Computed values

DFT-r2SCAN gives Au2Ag3Pd5Sn2 (Cm, monoclinic) (remark: doubtful: it includes the strain energy of another functional's geometry) an enthalpy of mixing ΔH_mix from the Amm2 end members AuAg4Sn and AuPd4Sn of -15.75 meV atom⁻¹.